First-principles data

PET-MAD-S 1.6 (machine-learned potential) run on hexagonal close-packed tin finished: energy relative to the β-tin structure = 111.7 meV/atom